| Crystal | Theory | Remark | ΔH_rxn at 298 K [kJ/mol] |
|---|---|---|---|
| metathesis reaction TiH2F2 + SiH4 → TiH3F + SiH3F in the gas phase | PBE0-D3(BJ)//ωB97X-D3(BJ) | not checked against measurements | 115.4 |